DFT results

compound	space group	case	theory	average transverse strain [%]
NaAcSbH	P-6m2	+2% uniaxial strain along [0001]	hybrid DFT (HSE06)	-0.249